## solid Al(C7H9N)Cl3 (C7H9N has SMILES Cc1cncc(C)c1), molecular crystal, space group P-1, 2 formula units per primitive cell, hypothetical packing copied from the Ga analogue
r²SCAN+rVV10//rev-vdW-DF2 results
remark: the same calculation in rev-vdW-DF2 missed its lab check on differences between like compounds
sublimation energy at 0 K without ZPE: 125.4 kJ/mol
heat of sublimation at 298 K: 118.8 kJ/mol